First-principles data

compound & symmetry & method & result \\
\hline
K2MoO3(C2O4)·H2O & P21/c & r2SCAN + spin-orbit coupling & valence-band spin splitting 0.00 meV; spin-splitting coefficient αVB 0.00 eV Å; magnitude of the conduction-band spin splitting 0.00 meV; spin-splitting parameter α of the conduction band 0.00 eV Å \\
ScHfCo2 & Fm-3m & r2SCAN & N(EF) 0.36 per eV per atom \\
SrCo3Pd4O12 & Im-3 & r2SCAN+U & first-neighbor distance r(Co–O) 1.89 Å; first-neighbor distance r(Pd–O) 2.04 Å; first-neighbor distance r(Sr–O) 2.72 Å \\
CrSnF4 & I41md & r2SCAN+U shifted to the HSE06 gap & n∞ 1.73; optical dielectric constant 3.00; 589 nm refractive index 1.78; static electronic birefringence 0.042; birefringence at 589 nm 0.048; Abbe value 20 \\
Ta3TeI4Br3 & P3m1 & r2SCAN+rVV10 & hole eff. mass (ab plane) 7.8 mₑ; hole eff. mass (c direction) 6.2 mₑ \\
Sc2Rh4ZnSn & R-3m & r2SCAN & computed E_gap with SO coupling 0.00 eV \\
BaZn2 & C2/c & r2SCAN & volume 25.8 Å^3/atom \\
NiTh6Cl15 & Im-3m & r2SCAN+rVV10 & volume 31.3 Å^3/atom \\
NiAu5In4 & C2/m & r2SCAN & volume-normalized absorption cross section of a small nanosphere in water (400–700 nm) 16 μm²/μm³; volume-normalized absorption cross section of a small nanosphere in water (700–1350 nm) 3.4 μm²/μm³ \\
Pt2TiSn & Cmcm & r2SCAN & DOS at EF with SOC 0.46 per eV per atom \\
Mg4Au2In5 & P2/m & r2SCAN & DOS at EF with SOC 0.31 per eV per atom \\
C27H28AsI2PPd & P1 & r2SCAN+rVV10 shifted to the HSE06 gap & refractive index for 589 nm light polarised at an angle of 40° to the b-axis 1.89; n (λ = 589 nm, E at 47° to c) 2.05; refractive index at 589 nm in a direction 37° from the a axis 2.07 \\